Simulation summary

According to collision-limit rate theory on PW6B95-D3(BJ)//ωB97X-D3(BJ), the gas-phase protolysis CuCl + HN(CH3)2 → Cu(N(CH3)2) + HCl (remark: the same calculation in ωB97M-V missed its lab check on rates; no saddle was found, and the real rate may be far lower; the pair may be trapped as a complex) has an upper-bound log₁₀[k_∞(100 °C)/(cm³ molec⁻¹ s⁻¹)] of -30.4, an upper-bound log₁₀[k_∞(200 °C)/(cm³ molec⁻¹ s⁻¹)] of -25.9, an upper-bound log₁₀[k_∞(300 °C)/(cm³ molec⁻¹ s⁻¹)] of -23.0 and an upper-bound log₁₀[k_∞(400 °C)/(cm³ molec⁻¹ s⁻¹)] of -20.9.

According to collision-limit rate theory on r2SCAN-D4//ωB97X-D3(BJ), gas-phase protolytic ligand exchange between AlF₃ and CH₃CH(CH₃)OH forming Al(CH₃CH(CH₃)O)F₂ and HF (remark: the same calculation in ωB97M-V missed its lab check on rates; no saddle was found, and the real rate may be far lower; the pair may be trapped as a complex) has an upper-bound log₁₀[k_∞(100 °C)/(cm³ molec⁻¹ s⁻¹)] of -15.9, an upper-bound log₁₀[k_∞(200 °C)/(cm³ molec⁻¹ s⁻¹)] of -14.8, an upper-bound log₁₀[k_∞(300 °C)/(cm³ molec⁻¹ s⁻¹)] of -14.1 and an upper-bound log₁₀[k_∞(400 °C)/(cm³ molec⁻¹ s⁻¹)] of -13.5.

According to collision-limit rate theory on CCSD(T)//ωB97X-D3(BJ), the exchange reaction AlCl₃(g) + BH₃(g) → AlHCl₂(g) + BH₂Cl(g) (remark: not checked against measurements; no saddle was found, and the real rate may be far lower) has an upper-bound log₁₀[k_∞(100 °C)/(cm³ molec⁻¹ s⁻¹)] of -15.1, an upper-bound log₁₀[k_∞(200 °C)/(cm³ molec⁻¹ s⁻¹)] of -13.6, an upper-bound log₁₀[k_∞(300 °C)/(cm³ molec⁻¹ s⁻¹)] of -12.7 and an upper-bound log₁₀[k_∞(400 °C)/(cm³ molec⁻¹ s⁻¹)] of -12.0.

At the collision-limit rate theory on CCSD(T)//ωB97X-D3(BJ) level, the insertion AlCl₃(g) + SiCl₂(g) → Al(SiCl₃)Cl₂(g) (remark: the same calculation in ωB97M-V missed its lab check on rates; no saddle was found, and the real rate may be far lower; may be far slower at low pressure) shows an upper-bound log₁₀[k_∞(100 °C)/(cm³ molec⁻¹ s⁻¹)] of -9.5, an upper-bound log₁₀[k_∞(200 °C)/(cm³ molec⁻¹ s⁻¹)] of -9.5, an upper-bound log₁₀[k_∞(300 °C)/(cm³ molec⁻¹ s⁻¹)] of -9.4 and an upper-bound log₁₀[k_∞(400 °C)/(cm³ molec⁻¹ s⁻¹)] of -9.4.

According to collision-limit rate theory on r2SCAN-D4//ωB97X-D3(BJ), the exchange reaction TiI₄(g) + AlH₃(g) → TiHI₃(g) + AlH₂I(g) (remark: not checked against measurements; no saddle was found, and the real rate may be far lower; a second search found a slower path, over a saddle) has an upper-bound log₁₀[k_∞(100 °C)/(cm³ molec⁻¹ s⁻¹)] of -11.3, an upper-bound log₁₀[k_∞(200 °C)/(cm³ molec⁻¹ s⁻¹)] of -10.4, an upper-bound log₁₀[k_∞(300 °C)/(cm³ molec⁻¹ s⁻¹)] of -9.9 and an upper-bound log₁₀[k_∞(400 °C)/(cm³ molec⁻¹ s⁻¹)] of -9.6.

At the collision-limit rate theory on r2SCAN-D4//ωB97X-D3(BJ) level, the gas-phase ligand exchange NbI5 + AlCl3 → NbClI4 + AlCl2I (remark: not checked against measurements; no saddle was found, and the real rate may be far lower) shows an upper-bound log₁₀[k_∞(100 °C)/(cm³ molec⁻¹ s⁻¹)] of -9.7, an upper-bound log₁₀[k_∞(200 °C)/(cm³ molec⁻¹ s⁻¹)] of -9.7, an upper-bound log₁₀[k_∞(300 °C)/(cm³ molec⁻¹ s⁻¹)] of -9.6 and an upper-bound log₁₀[k_∞(400 °C)/(cm³ molec⁻¹ s⁻¹)] of -9.6.

According to collision-limit rate theory on CCSD(T)//ωB97X-D3(BJ), the gas-phase formation of Ir(HCOO)(CO)₃ and HCl from IrCl(CO)₃ and HCOOH by protonolysis (remark: the same calculation in ωB97M-V missed its lab check on rates; no saddle was found, and the real rate may be far lower; a second search found a slower path, over a saddle) has an upper-bound log₁₀[k_∞(100 °C)/(cm³ molec⁻¹ s⁻¹)] of -16.5, an upper-bound log₁₀[k_∞(200 °C)/(cm³ molec⁻¹ s⁻¹)] of -15.2, an upper-bound log₁₀[k_∞(300 °C)/(cm³ molec⁻¹ s⁻¹)] of -14.4 and an upper-bound log₁₀[k_∞(400 °C)/(cm³ molec⁻¹ s⁻¹)] of -13.8.

According to collision-limit rate theory on CCSD(T)//ωB97X-D3(BJ), the exchange reaction RhCl(PF₃)₂(g) + BH₃(g) → RhH(PF₃)₂(g) + BH₂Cl(g) (remark: not checked against measurements; no saddle was found, and the real rate may be far lower; the pair may be trapped as a complex) has an upper-bound log₁₀[k_∞(100 °C)/(cm³ molec⁻¹ s⁻¹)] of -9.4, an upper-bound log₁₀[k_∞(200 °C)/(cm³ molec⁻¹ s⁻¹)] of -9.3, an upper-bound log₁₀[k_∞(300 °C)/(cm³ molec⁻¹ s⁻¹)] of -9.2 and an upper-bound log₁₀[k_∞(400 °C)/(cm³ molec⁻¹ s⁻¹)] of -9.2.

At the collision-limit rate theory on ωB97M-V//ωB97X-D3(BJ) level, the exchange reaction MoI₄(g) + AlCl₃(g) → MoClI₃(g) + AlCl₂I(g) (remark: not checked against measurements; no saddle was found, and the real rate may be far lower) shows an upper-bound log₁₀[k_∞(100 °C)/(cm³ molec⁻¹ s⁻¹)] of -10.8, an upper-bound log₁₀[k_∞(200 °C)/(cm³ molec⁻¹ s⁻¹)] of -10.3, an upper-bound log₁₀[k_∞(300 °C)/(cm³ molec⁻¹ s⁻¹)] of -10.0 and an upper-bound log₁₀[k_∞(400 °C)/(cm³ molec⁻¹ s⁻¹)] of -9.8.

According to collision-limit rate theory on ωB97M-V//ωB97X-D3(BJ), the exchange reaction ScBr₃(g) + AlH(CH₃)₂(g) → ScHBr₂(g) + Al(CH₃)₂Br(g) (remark: not checked against measurements; no saddle was found, and the real rate may be far lower; the pair may be trapped as a complex) has an upper-bound log₁₀[k_∞(100 °C)/(cm³ molec⁻¹ s⁻¹)] of -14.9, an upper-bound log₁₀[k_∞(200 °C)/(cm³ molec⁻¹ s⁻¹)] of -13.5, an upper-bound log₁₀[k_∞(300 °C)/(cm³ molec⁻¹ s⁻¹)] of -12.5 and an upper-bound log₁₀[k_∞(400 °C)/(cm³ molec⁻¹ s⁻¹)] of -11.9.

According to collision-limit rate theory on PW6B95-D3(BJ)//ωB97X-D3(BJ), the gas-phase ligand exchange ZrCl4 + Al(C2H5)3 → Zr(C2H5)Cl3 + Al(C2H5)2Cl (remark: not checked against measurements; no saddle was found, and the real rate may be far lower) has an upper-bound log₁₀[k_∞(100 °C)/(cm³ molec⁻¹ s⁻¹)] of -9.7, an upper-bound log₁₀[k_∞(200 °C)/(cm³ molec⁻¹ s⁻¹)] of -9.6, an upper-bound log₁₀[k_∞(300 °C)/(cm³ molec⁻¹ s⁻¹)] of -9.5 and an upper-bound log₁₀[k_∞(400 °C)/(cm³ molec⁻¹ s⁻¹)] of -9.5.

According to collision-limit rate theory on r2SCAN-D4//ωB97X-D3(BJ), the gas-phase formation of MoO₂(HCOO)F and HF from MoO₂F₂ and HCOOH by protonolysis (remark: the same calculation in ωB97M-V missed its lab check on rates; no saddle was found, and the real rate may be far lower; a second search found a slower path, over a saddle) has an upper-bound log₁₀[k_∞(100 °C)/(cm³ molec⁻¹ s⁻¹)] of -13.3, an upper-bound log₁₀[k_∞(200 °C)/(cm³ molec⁻¹ s⁻¹)] of -12.7, an upper-bound log₁₀[k_∞(300 °C)/(cm³ molec⁻¹ s⁻¹)] of -12.3 and an upper-bound log₁₀[k_∞(400 °C)/(cm³ molec⁻¹ s⁻¹)] of -12.0.

According to collision theory for hard spheres 5 Å across, the gas-phase insertion NbCl5 + SiF2 → Nb(SiClF2)Cl4 (remark: not checked against measurements; no saddle was found, and the real rate may be far lower; may be far slower at low pressure) has an upper-bound log₁₀[k_∞(100 °C)/(cm³ molec⁻¹ s⁻¹)] of -9.5, an upper-bound log₁₀[k_∞(200 °C)/(cm³ molec⁻¹ s⁻¹)] of -9.5, an upper-bound log₁₀[k_∞(300 °C)/(cm³ molec⁻¹ s⁻¹)] of -9.4 and an upper-bound log₁₀[k_∞(400 °C)/(cm³ molec⁻¹ s⁻¹)] of -9.4.

According to collision-limit rate theory on PBE0-D3(BJ)//ωB97X-D3(BJ), the exchange reaction Co(CH₂CHCH₂)(CO)₃(g) + Al(CH₃)₂Cl(g) → CoCl(CO)₃(g) + Al(CH₂CHCH₂)(CH₃)₂(g) (remark: not checked against measurements; no saddle was found, and the real rate may be far lower; needs a change of spin, so may be far slower) has a common logarithm of an upper bound on the second-order rate constant in cm³/molecule/s (100 °C, triplet reaction path, infinite-pressure limit) of -19.8, a common logarithm of an upper bound on the second-order rate constant in cm³/molecule/s (200 °C, triplet reaction path, infinite-pressure limit) of -17.1, a common logarithm of an upper bound on the second-order rate constant in cm³/molecule/s (300 °C, triplet reaction path, infinite-pressure limit) of -15.4 and a common logarithm of an upper bound on the second-order rate constant in cm³/molecule/s (400 °C, triplet reaction path, infinite-pressure limit) of -14.1.

According to collision-limit rate theory on r2SCAN-D4//ωB97X-D3(BJ), the exchange reaction YCl₃(g) + Al(CH₃)₃(g) → Y(CH₃)Cl₂(g) + Al(CH₃)₂Cl(g) (remark: not checked against measurements; no saddle was found, and the real rate may be far lower; the pair may be trapped as a complex) has an upper-bound log₁₀[k_∞(100 °C)/(cm³ molec⁻¹ s⁻¹)] of -17.0, an upper-bound log₁₀[k_∞(200 °C)/(cm³ molec⁻¹ s⁻¹)] of -15.0, an upper-bound log₁₀[k_∞(300 °C)/(cm³ molec⁻¹ s⁻¹)] of -13.7 and an upper-bound log₁₀[k_∞(400 °C)/(cm³ molec⁻¹ s⁻¹)] of -12.8.

According to collision-limit rate theory on r2SCAN-D4//ωB97X-D3(BJ), Ni(PF₃)₃ + SiH₂Cl₂ → NiH(SiHCl₂)(PF₃)₃ (gas phase, oxidative addition) (remark: the same calculation in ωB97M-V missed its lab check on rates; no saddle was found, and the real rate may be far lower; may be far slower at low pressure; the bond is only partly broken in the product) has an upper-bound log₁₀[k_∞(100 °C)/(cm³ molec⁻¹ s⁻¹)] of -9.6, an upper-bound log₁₀[k_∞(200 °C)/(cm³ molec⁻¹ s⁻¹)] of -9.5, an upper-bound log₁₀[k_∞(300 °C)/(cm³ molec⁻¹ s⁻¹)] of -9.5 and an upper-bound log₁₀[k_∞(400 °C)/(cm³ molec⁻¹ s⁻¹)] of -9.5.

According to collision-limit rate theory on PBE0-D3(BJ)//ωB97X-D3(BJ), the exchange reaction NiCl₂(g) + AlH₃(g) → NiHCl(g) + AlH₂Cl(g) (remark: not checked against measurements; no saddle was found, and the real rate may be far lower; the pair may be trapped as a complex) has an upper-bound log₁₀[k_∞(100 °C)/(cm³ molec⁻¹ s⁻¹)] of -9.3, an upper-bound log₁₀[k_∞(200 °C)/(cm³ molec⁻¹ s⁻¹)] of -9.3, an upper-bound log₁₀[k_∞(300 °C)/(cm³ molec⁻¹ s⁻¹)] of -9.3 and an upper-bound log₁₀[k_∞(400 °C)/(cm³ molec⁻¹ s⁻¹)] of -9.2.

According to collision-limit rate theory on PW6B95-D3(BJ)//ωB97X-D3(BJ), the gas-phase reaction CoCp(CO) + SiH(OSiH3)3 → CoH(Si(OSiH3)3)Cp(CO) (second reactant: a molecular model of a hydride; surface modeled: silica) (remark: not checked against measurements; no saddle was found, and the real rate may be far lower; needs a change of spin, so may be far slower; the bond is only partly broken in the product) has an upper bound on log10(k_∞/cm³ molecule⁻¹ s⁻¹) on the singlet surface at 100 °C of -9.6, an upper bound on log10(k_∞/cm³ molecule⁻¹ s⁻¹) on the singlet surface at 200 °C of -9.8, an upper bound on log10(k_∞/cm³ molecule⁻¹ s⁻¹) on the singlet surface at 300 °C of -10.7 and an upper bound on log10(k_∞/cm³ molecule⁻¹ s⁻¹) on the singlet surface at 400 °C of -11.5.

At the collision-limit rate theory on CCSD(T)//ωB97X-D3(BJ) level, the gas-phase ligand exchange TiCl4 + AlH(CH3)2 → TiHCl3 + Al(CH3)2Cl (remark: not checked against measurements; no saddle was found, and the real rate may be far lower) shows an upper-bound log₁₀[k_∞(100 °C)/(cm³ molec⁻¹ s⁻¹)] of -9.5, an upper-bound log₁₀[k_∞(200 °C)/(cm³ molec⁻¹ s⁻¹)] of -9.5, an upper-bound log₁₀[k_∞(300 °C)/(cm³ molec⁻¹ s⁻¹)] of -9.4 and an upper-bound log₁₀[k_∞(400 °C)/(cm³ molec⁻¹ s⁻¹)] of -9.4.

According to collision theory for hard spheres 5 Å across, the gas-phase oxidative addition Rh(CH2CHCH2)(CO) + HCl → RhH(CH2CHCH2)Cl(CO) (remark: not checked against measurements; no saddle was found, and the real rate may be far lower; may be far slower at low pressure) has an upper-bound log₁₀[k_∞(100 °C)/(cm³ molec⁻¹ s⁻¹)] of -9.4, an upper-bound log₁₀[k_∞(200 °C)/(cm³ molec⁻¹ s⁻¹)] of -9.3, an upper-bound log₁₀[k_∞(300 °C)/(cm³ molec⁻¹ s⁻¹)] of -9.3 and an upper-bound log₁₀[k_∞(400 °C)/(cm³ molec⁻¹ s⁻¹)] of -9.3.

According to collision theory for hard spheres 5 Å across, the insertion AlH(CH₃)₂(g) + SiCl₂(g) → Al(SiHCl₂)(CH₃)₂(g) (remark: not checked against measurements; no saddle was found, and the real rate may be far lower; may be far slower at low pressure; a second search found a slower path, over a saddle) has an upper-bound log₁₀[k_∞(100 °C)/(cm³ molec⁻¹ s⁻¹)] of -9.4, an upper-bound log₁₀[k_∞(200 °C)/(cm³ molec⁻¹ s⁻¹)] of -9.4, an upper-bound log₁₀[k_∞(300 °C)/(cm³ molec⁻¹ s⁻¹)] of -9.3 and an upper-bound log₁₀[k_∞(400 °C)/(cm³ molec⁻¹ s⁻¹)] of -9.3.

According to collision theory for hard spheres 5 Å across, the gas-phase insertion Ni(tmeda)Cl2 + SiH2 → Ni(SiH2Cl)(tmeda)Cl (tmeda: tetramethylethylenediamine) (remark: not checked against measurements; no saddle was found, and the real rate may be far lower; needs a change of spin, so may be far slower; may be far slower at low pressure) has an upper bound on log10(k_∞/cm³ molecule⁻¹ s⁻¹) on the singlet surface at 100 °C of -9.4, an upper bound on log10(k_∞/cm³ molecule⁻¹ s⁻¹) on the singlet surface at 200 °C of -9.3, an upper bound on log10(k_∞/cm³ molecule⁻¹ s⁻¹) on the singlet surface at 300 °C of -9.3 and an upper bound on log10(k_∞/cm³ molecule⁻¹ s⁻¹) on the singlet surface at 400 °C of -9.2.

According to collision-limit rate theory on ωB97M-V//ωB97X-D3(BJ), the exchange reaction ScBr₃(g) + Zn(C₂H₅)₂(g) → Sc(C₂H₅)Br₂(g) + Zn(C₂H₅)Br(g) (remark: not checked against measurements; no saddle was found, and the real rate may be far lower) has an upper-bound log₁₀[k_∞(100 °C)/(cm³ molec⁻¹ s⁻¹)] of -11.1, an upper-bound log₁₀[k_∞(200 °C)/(cm³ molec⁻¹ s⁻¹)] of -10.7, an upper-bound log₁₀[k_∞(300 °C)/(cm³ molec⁻¹ s⁻¹)] of -10.4 and an upper-bound log₁₀[k_∞(400 °C)/(cm³ molec⁻¹ s⁻¹)] of -10.1.

According to collision-limit rate theory on PBE0-D3(BJ)//ωB97X-D3(BJ), the gas-phase formation of Ni(NH₂NH)Cl and HCl from NiCl₂ and N₂H₄ by protonolysis (remark: the same calculation in ωB97M-V missed its lab check on rates; no saddle was found, and the real rate may be far lower; a ground state's spin is unsure; the pair may be trapped as a complex) has an upper-bound log₁₀[k_∞(100 °C)/(cm³ molec⁻¹ s⁻¹)] of -15.7, an upper-bound log₁₀[k_∞(200 °C)/(cm³ molec⁻¹ s⁻¹)] of -14.2, an upper-bound log₁₀[k_∞(300 °C)/(cm³ molec⁻¹ s⁻¹)] of -13.1 and an upper-bound log₁₀[k_∞(400 °C)/(cm³ molec⁻¹ s⁻¹)] of -12.4.

At the collision-limit rate theory on r2SCAN-D4//ωB97X-D3(BJ) level, the gas-phase formation of Ir(NH₂NH)(CO)₃ and HCl from IrCl(CO)₃ and N₂H₄ by protonolysis (remark: the same calculation in ωB97M-V missed its lab check on rates; no saddle was found, and the real rate may be far lower) shows an upper-bound log₁₀[k_∞(100 °C)/(cm³ molec⁻¹ s⁻¹)] of -19.8, an upper-bound log₁₀[k_∞(200 °C)/(cm³ molec⁻¹ s⁻¹)] of -17.7, an upper-bound log₁₀[k_∞(300 °C)/(cm³ molec⁻¹ s⁻¹)] of -16.2 and an upper-bound log₁₀[k_∞(400 °C)/(cm³ molec⁻¹ s⁻¹)] of -15.2.

At the collision theory for hard spheres 5 Å across level, the gas-phase reaction Ir(acac) + H₂ → IrH₂(acac) (acac: acetylacetonate) (remark: not checked against measurements; no saddle was found, and the real rate may be far lower; may be far slower at low pressure) shows an upper-bound log₁₀[k_∞(100 °C)/(cm³ molec⁻¹ s⁻¹)] of -8.8, an upper-bound log₁₀[k_∞(200 °C)/(cm³ molec⁻¹ s⁻¹)] of -8.8, an upper-bound log₁₀[k_∞(300 °C)/(cm³ molec⁻¹ s⁻¹)] of -8.7 and an upper-bound log₁₀[k_∞(400 °C)/(cm³ molec⁻¹ s⁻¹)] of -8.7.

At the collision-limit rate theory on PW6B95-D3(BJ)//ωB97X-D3(BJ) level, the gas-phase formation of Al(NH₂NH)F₂ and HF from AlF₃ and N₂H₄ by protonolysis (remark: the same calculation in ωB97M-V missed its lab check on rates; no saddle was found, and the real rate may be far lower; the pair may be trapped as a complex) shows an upper-bound log₁₀[k_∞(100 °C)/(cm³ molec⁻¹ s⁻¹)] of -18.5, an upper-bound log₁₀[k_∞(200 °C)/(cm³ molec⁻¹ s⁻¹)] of -16.6, an upper-bound log₁₀[k_∞(300 °C)/(cm³ molec⁻¹ s⁻¹)] of -15.3 and an upper-bound log₁₀[k_∞(400 °C)/(cm³ molec⁻¹ s⁻¹)] of -14.3.

According to collision theory for hard spheres 5 Å across, the gas-phase abstraction reaction of Cl atoms with SiH₄ to give SiH₃ and HCl (remark: not checked against measurements; no saddle was found, and the real rate may be far lower) has an upper-bound log₁₀[k_∞(100 °C)/(cm³ molec⁻¹ s⁻¹)] of -9.3, an upper-bound log₁₀[k_∞(200 °C)/(cm³ molec⁻¹ s⁻¹)] of -9.2, an upper-bound log₁₀[k_∞(300 °C)/(cm³ molec⁻¹ s⁻¹)] of -9.2 and an upper-bound log₁₀[k_∞(400 °C)/(cm³ molec⁻¹ s⁻¹)] of -9.1.

According to collision theory for hard spheres 5 Å across, the metathesis reaction InF₃(g) + SiH₃N(CH₃)₂(g) → In(N(CH₃)₂)F₂(g) + SiH₃F(g) (remark: not checked against measurements; no saddle was found, and the real rate may be far lower; one step's saddle wasn't found in DFT) has an upper-bound log₁₀[k_∞(100 °C)/(cm³ molec⁻¹ s⁻¹)] of -9.5, an upper-bound log₁₀[k_∞(200 °C)/(cm³ molec⁻¹ s⁻¹)] of -9.5, an upper-bound log₁₀[k_∞(300 °C)/(cm³ molec⁻¹ s⁻¹)] of -9.4 and an upper-bound log₁₀[k_∞(400 °C)/(cm³ molec⁻¹ s⁻¹)] of -9.4.

At the collision-limit rate theory on PBE0-D3(BJ)//ωB97X-D3(BJ) level, the exchange reaction Al(CH₃)₂Cl(g) + Zn(C₂H₅)₂(g) → Al(C₂H₅)(CH₃)Cl(g) + Zn(C₂H₅)(CH₃)(g) (remark: not checked against measurements; no saddle was found, and the real rate may be far lower) shows an upper-bound log₁₀[k_∞(100 °C)/(cm³ molec⁻¹ s⁻¹)] of -9.6, an upper-bound log₁₀[k_∞(200 °C)/(cm³ molec⁻¹ s⁻¹)] of -9.6, an upper-bound log₁₀[k_∞(300 °C)/(cm³ molec⁻¹ s⁻¹)] of -9.6 and an upper-bound log₁₀[k_∞(400 °C)/(cm³ molec⁻¹ s⁻¹)] of -9.5.

At the collision-limit rate theory on ωB97M-V//ωB97X-D3(BJ) level, the gas-phase formation of Rh(CH₃O)Cl₂ and HCl from RhCl₃ and CH₃OH by protonolysis (remark: this method missed its lab check on rates; no saddle was found, and the real rate may be far lower; a ground state's spin is unsure) shows an upper-bound log₁₀[k_∞(100 °C)/(cm³ molec⁻¹ s⁻¹)] of -12.6, an upper-bound log₁₀[k_∞(200 °C)/(cm³ molec⁻¹ s⁻¹)] of -12.0, an upper-bound log₁₀[k_∞(300 °C)/(cm³ molec⁻¹ s⁻¹)] of -11.6 and an upper-bound log₁₀[k_∞(400 °C)/(cm³ molec⁻¹ s⁻¹)] of -11.4.

At the collision theory for hard spheres 5 Å across level, the gas-phase oxidative addition IrCp + H2 → IrH2Cp (remark: not checked against measurements; no saddle was found, and the real rate may be far lower; needs a change of spin, so may be far slower; may be far slower at low pressure) shows an upper bound on log10(k_∞/cm³ molecule⁻¹ s⁻¹) on the singlet surface at 100 °C of -8.8, an upper bound on log10(k_∞/cm³ molecule⁻¹ s⁻¹) on the singlet surface at 200 °C of -8.8, an upper bound on log10(k_∞/cm³ molecule⁻¹ s⁻¹) on the singlet surface at 300 °C of -8.7 and an upper bound on log10(k_∞/cm³ molecule⁻¹ s⁻¹) on the singlet surface at 400 °C of -8.7.